Computed values

ordered Hf0.5Ti0.5Si [P21/m, no. 11], strained +3.38% in shear between [010] and [100] / PBE / electronic density of states near the Fermi level (within about 0.2 eV): 0.286 states/eV per atom / strain energy Es: 4.830 meV atom⁻¹ / shear stress σs: 2.801 GPa
SnSi3C2Ge2 [Cm], +1% biaxial strain in the (010) plane / GFN1-xTB (tight binding) / electronic density of states near the Fermi level (within about 0.2 eV): 0.262 states/eV per atom / strain energy Es: 2.460 meV atom⁻¹ / half-trace of the in-plane stress tensor (compression negative): 1.902 GPa
YVS6, sheet, +2.4% biaxial strain in its plane / r2SCAN+rVV10 (remark: doubtful: the average over energy may be far from the value at the Fermi level itself, and can even change the other way) / electronic density of states near the Fermi level (within about 0.2 eV): 0.264 states/eV per atom
ZrSiGe2 [Pmm2] / rSCAN (remark: doubtful) / electronic density of states near the Fermi level (within about 0.2 eV): 0.304 states/eV per atom / average vF: 6.713 10⁵ m/s
Al1 C1 Hf1 Si1 [R3m, no. 160] / PBE / electronic density of states near the Fermi level (within about 0.2 eV): 0.401 states/eV per atom / average vF: 5.120 10⁵ m/s
alpha-NiS [P63/mmc, no. 194], (0001) in-plane biaxial strain of -1.2% / PBE / electronic density of states near the Fermi level (within about 0.2 eV): 0.649 states/eV per atom / average vF: 3.432 10⁵ m/s / strain energy Es: 2.646 meV atom⁻¹ / half-trace of the in-plane stress tensor (compression negative): -2.741 GPa
Hf1 N4 Nb2 Ti1 [P2/m, no. 10] / PBE / electronic density of states near the Fermi level (within about 0.2 eV): 0.395 states/eV per atom
β-CoAl / r2SCAN+rVV10 / electronic density of states near the Fermi level (within about 0.2 eV): 0.355 states/eV per atom / average vF: 3.300 10⁵ m/s
Si4 Ta3 Zr1 [Pmm2, no. 25] / PBE / electronic density of states near the Fermi level (within about 0.2 eV): 0.436 states/eV per atom
TaNbW2C4 [P2/m], -0.5% biaxial strain in the (100) plane / r2SCAN / electronic density of states near the Fermi level (within about 0.2 eV): 0.384 states/eV per atom / strain energy Es: 1.043 meV atom⁻¹ / half-trace of the in-plane stress tensor (compression negative): -3.051 GPa
Pt1 Se1 [P63/mmc, no. 194] / vdW-DF-cx / electronic density of states near the Fermi level (within about 0.2 eV): 0.550 states/eV per atom
Hf1 N1 W1 [Cm, no. 8] / rev-vdW-DF2 / electronic density of states near the Fermi level (within about 0.2 eV): 0.313 states/eV per atom
Re1 S4 Ta1 [P-6m2, no. 187], at a pressure of 6 GPa / LDA / electronic density of states near the Fermi level (within about 0.2 eV): 0.699 states/eV per atom
Si4 Ta1 Ti3 [Pmmm, no. 47], at a pressure of 4.5 GPa / LAK / electronic density of states near the Fermi level (within about 0.2 eV): 0.507 states/eV per atom
Bi1 Mo2 O6 Tl1 [Pmm2, no. 25] / r2SCAN+rVV10 / electronic density of states near the Fermi level (within about 0.2 eV): 0.262 states/eV per atom
Al6 Ta1 Ti1 [C2/m, no. 12], (001) in-plane biaxial strain of -2% / PBEsol / electronic density of states near the Fermi level (within about 0.2 eV): 0.317 states/eV per atom / strain energy Es: 10.77 meV atom⁻¹ / half-trace of the in-plane stress tensor (compression negative): -5.628 GPa
Nb2CN [R-3m] / r2SCAN / electronic density of states near the Fermi level (within about 0.2 eV): 0.288 states/eV per atom / average vF: 7.739 10⁵ m/s
Sb [Pm-3m], at 0.5 GPa / r2SCAN / electronic density of states near the Fermi level (within about 0.2 eV): 0.453 states/eV per atom / average vF: 16.65 10⁵ m/s
Mo1 N2 Nb1 [P-6m2, no. 187], at a pressure of 5 GPa / WC / electronic density of states near the Fermi level (within about 0.2 eV): 0.374 states/eV per atom
MoSi2-type TaNi2, (100) in-plane biaxial strain of +2.25% / PBE+SOC / electronic density of states near the Fermi level (within about 0.2 eV): 0.519 states/eV per atom / average vF: 3.607 10⁵ m/s
Cs1 Ga1 O1 S1 [Pmm2, no. 25], using the CsGaOSe cell parameters / PBEsol / electronic density of states near the Fermi level (within about 0.2 eV): 0.102 states/eV per atom
N3 Nb1 Ta2 [P-6, no. 174] / PW91 (remark: doubtful) / electronic density of states near the Fermi level (within about 0.2 eV): 0.110 states/eV per atom
Cu4 Na1 Sb2 [R-3m, no. 166] / PBEsol / electronic density of states near the Fermi level (within about 0.2 eV): 0.257 states/eV per atom
Se1 Sn1 Te1, ultrathin sheet, using the ZrSeTe cell parameters / PBE / electronic density of states near the Fermi level (within about 0.2 eV): 0.425 states/eV per atom